DFT results

r2SCAN predicts that O_i near the a-La2O3/a-SiO2 interface (a-SiO2, 4.8 Å from interface 2, bonding 1 O + 1 Si (charge 0) / 2 Si (charge -2)) (remark: one site in one model; shallow levels aren't counted; includes a wider rearrangement of the stack; the defect moves or rebonds away from this site; its depth differs with its charge) has a stable charge across the gap of amorphous La2O3 of -2 e.